## MgZnO₂, Pmc2₁ phase, with 12.5% of Mg replaced by Nb (2.6 × 10^21 cm^-3), ordered alloy, periodically repeated neutral dopants, lattice constants fixed at the undoped r2SCAN values, no SOC
HSE06 on r2SCAN geometries results
remark: this method missed its lab check
shift of the absorption onset to higher energy on filling the rigid bands of the undoped host with as many electrons: 1.617 eV
optical mass m_opt of the unperturbed host bands filled to the same electron concentration: 0.575 m0
ħω_p (unscreened, undoped host in the RBA, equal electron density): 2.52 eV

## InP (F-43m) with Hf on 3.12% of the In sites (6.1×10²⁰ cm⁻³), periodic array of neutral dopants, at the undoped r2SCAN+rVV10 lattice, no spin-orbit coupling
r²SCAN results
remark: the same calculation in HSE06 missed its lab check; dopant states pin the Fermi level, so the carrier count is an estimate
shift of the absorption onset to higher energy on filling the rigid bands of the undoped host with as many electrons: 0.554 eV
optical mass m_opt of the unperturbed host bands filled to the same electron concentration: 0.182 m0
ħω_p (unscreened, undoped host in the RBA, equal electron density): 0.747 eV

## wurtzite CdS (P63mc) with Al on 2.78% of the Cd sites (5.5×10²⁰ cm⁻³), periodic array of neutral dopants, at the undoped r2SCAN+rVV10 lattice, no spin-orbit coupling
r²SCAN results
remark: the same calculation in HSE06 missed its lab check
shift of the absorption onset to higher energy on filling the rigid bands of the undoped host with as many electrons: 1.090 eV
optical mass m_opt of the unperturbed host bands filled to the same electron concentration: 0.375 m0
ħω_p (unscreened, undoped host in the RBA, equal electron density): 1.43 eV

## β-phase Ga₂O₃ (C2/m) doped on Ga sites to Ce/(Ce + Ga) = 1.67 at.% (6.3×10²⁰ Ce atoms/cm³), ordered neutral dopants, site CN = 6 (O neighbors), undoped-host lattice (r2SCAN), w/o SOC
TASK on r2SCAN geometries results
remark: the same calculation in HSE06 missed its lab check; dopant states pin the Fermi level, so the carrier count is an estimate
shift of the absorption onset to higher energy on filling the rigid bands of the undoped host with as many electrons: 0.330 eV
optical mass m_opt of the unperturbed host bands filled to the same electron concentration: 0.340 m0
ħω_p (unscreened, undoped host in the RBA, equal electron density): 0.786 eV